## Ba4InNbO8 [Cmmm], (111) slab, O-terminated, with 2 Ba beneath
DFT (r2SCAN) results
γ_surf: 0.87 J/m²

## PbLa3I3 [I4132], (211) surface, ending in I (out of PbLa3I3) over half a plane of La4I4, PbLa3I2 (out of PbLa3I3) and Pb2La2I2
r²SCAN+rVV10 results
γ_surf: 0.61 J/m²

## lithium indium tungstate [C2/c], (010) slab, terminated by 4 O, with In beneath
DFT (r2SCAN) results
γ_surf: 0.58 J/m²

## C14 HfFe2 [P63/mmc], (10-11) surface, ending in half a plane of Fe over 2 Fe
DFT (r2SCAN) results
γ_surf: 2.66 J/m²

## BaCa2V2O8 [R-3], (01-12) slab, O-terminated, with Ca, O and V beneath
DFT (r2SCAN) results
γ_surf: 0.81 J/m²

## marcasite lithium superoxide [Pnnm], (001) slab, terminated by a half-occupied layer of LiO2, with LiO2 beneath
DFT (r2SCAN) results
γ_surf: 0.36 J/m²

## AgIn2AsTe2 [I-4m2], (100) slab, AgIn2AsTe2-terminated, with AgIn2AsTe2 beneath
r²SCAN+rVV10 results
γ_surf: 0.51 J/m²

## lanthanum oxyorthosilicate [P21/c], (10-1) slab, O-terminated, with 2 O and La beneath
DFT (r2SCAN) results
γ_surf: 0.70 J/m²

## Na2CuF4 [P21/c], (11-1) surface, ending in NaF over F, F, NaF and 2 Cu
DFT (r2SCAN) results
γ_surf: 0.38 J/m²

## Li2Sn5 [P4/mbm], (110) slab, terminated by 2 Sn, with Li beneath
DFT (r2SCAN) results
γ_surf: 0.46 J/m²

## ZnAl4O7 [C2/c], (110) slab, O-terminated, with Al beneath
DFT (r2SCAN) results
γ_surf: 1.61 J/m²

## NaCl-type yttrium monoselenide, (111) slab, terminated by a half-occupied layer of Se, with Y beneath
DFT (r2SCAN) results
γ_surf: 0.95 J/m²